Simulation summary

r2SCAN+rVV10 gives tricarbonyl(trimethylenemethane)ruthenium adsorbed on a full inhibitor layer of aniline (bound by aniline → C6H6N* + H*; 3.6 per nm²) on bare CoSi2(111), ending in a Si-Co-Si trilayer (1.10 nm² cell) a shortest distance from the molecule's O to an inhibitor's H of 2.54 Å, a Ru height of the precursor above the pristine layer's top heavy atom of 1.9 Å and a Bader charge of the adsorbate of -0.03 e.

r2SCAN+rVV10 predicts that tricarbonyl(trimethylenemethane)ruthenium adsorbed on a full inhibitor layer of butyltrihydroxysilane (bound by Si(nBu)(OH)3 → SiC4H11O3* + ½ H2; 5.1 per nm²), less one molecule per cell, on bare Ru(0001) (1.57 nm² cell) (remark: the reference layer relaxed to a lower form) has a shortest distance from the molecule's O to an inhibitor's H of 2.33 Å, a Ru height of the precursor above the pristine layer's top heavy atom of 1.7 Å and a Bader charge of the adsorbate of -0.01 e.

r2SCAN+rVV10 gives bis(acetylacetonato)dioxomolybdenum adsorbed on a full inhibitor layer of acetylacetone (enol) (bound by Hacac → C5H7O2* + ½ H2; 2.7 per nm²) on clean (110) facet of W (1.48 nm² supercell) a shortest distance from the molecule's O to an inhibitor's H of 2.31 Å, a Mo height of the precursor above the pristine layer's top heavy atom of 2.7 Å and a Bader charge of the adsorbate of -0.06 e.

r2SCAN+rVV10 gives Mo(CO)6 adsorbed on a full inhibitor layer of butyltrihydroxysilane (bound by Si(nBu)(OH)3 → SiC4H11O3* + ½ H2; 5.2 per nm²) on bare Mo(110) (1.54 nm² cell) (remark: the reference layer relaxed to a lower form) a shortest distance from the molecule's O to an inhibitor's H of 2.47 Å, a Mo height of the precursor above the pristine layer's top heavy atom of 2.9 Å and a Bader charge of the adsorbate of -0.06 e.